DFT results

## monoclinic Mg₂La₃In₄ (space group C2/m)
hybrid DFT (HSE06) results
remark: doubtful: it includes the strain energy of another functional's geometry
energy of formation: -0.57 eV per atom

## Nb4GaC3 (space group P63/mmc)
DFT (LDA) results
density of states within about 0.4 eV of the Fermi level: 0.302 states/eV per atom